Computed values

When La3Mo2N6 (I4/mmm) is calculated with r2SCAN meta-GGA, the absorption cross section per particle volume (C_abs/V) for a small sphere immersed in water, 400 to 700 nm is 9.4 μm²/μm³ and the absorption cross section per particle volume (C_abs/V) for a small sphere immersed in water, 700 to 1350 nm is 17 μm²/μm³.

When Cu1 Y1 Zr2 (#99) is calculated with r2SCAN meta-GGA, the absorption cross section per particle volume (C_abs/V) for a small sphere immersed in water, 400 to 700 nm is 18 μm²/μm³ and the absorption cross section per particle volume (C_abs/V) for a small sphere immersed in water, 700 to 1350 nm is 4.2 μm²/μm³.

We ran r2SCAN meta-GGA on Ag1 Si2 Sr1 Zn1 (#119) and found that its absorption cross section per particle volume (C_abs/V) for a small sphere immersed in water, 400 to 700 nm is 12 μm²/μm³ and its absorption cross section per particle volume (C_abs/V) for a small sphere immersed in water, 700 to 1350 nm is 9.1 μm²/μm³.

When Ge2 Pd2 Pt1 Rh1 (#26) is calculated with r2SCAN meta-GGA, the absorption cross section per particle volume (C_abs/V) for a small sphere immersed in water, 400 to 700 nm is 14 μm²/μm³ and the absorption cross section per particle volume (C_abs/V) for a small sphere immersed in water, 700 to 1350 nm is 4.6 μm²/μm³.

We ran r2SCAN meta-GGA on Mg2RhAg (P4/mmm) and found that its absorption cross section per particle volume (C_abs/V) for a small sphere immersed in water, 400 to 700 nm is 22 μm²/μm³ and its absorption cross section per particle volume (C_abs/V) for a small sphere immersed in water, 700 to 1350 nm is 4.2 μm²/μm³.

When La3Ni4In7 (C2/m) is calculated with r2SCAN meta-GGA, the absorption cross section per particle volume (C_abs/V) for a small sphere immersed in water, 400 to 700 nm is 18 μm²/μm³ and the absorption cross section per particle volume (C_abs/V) for a small sphere immersed in water, 700 to 1350 nm is 4.7 μm²/μm³.

We ran r2SCAN meta-GGA on Cu1 Ge2 Mg2 Pd1 (#72) and found that its absorption cross section per particle volume (C_abs/V) for a small sphere immersed in water, 400 to 700 nm is 26 μm²/μm³ and its absorption cross section per particle volume (C_abs/V) for a small sphere immersed in water, 700 to 1350 nm is 4.8 μm²/μm³.

We ran r2SCAN meta-GGA on NiRh3Pt4 (I4/mmm) and found that its absorption cross section per particle volume (C_abs/V) for a small sphere immersed in water, 400 to 700 nm is 9.3 μm²/μm³ and its absorption cross section per particle volume (C_abs/V) for a small sphere immersed in water, 700 to 1350 nm is 2.1 μm²/μm³.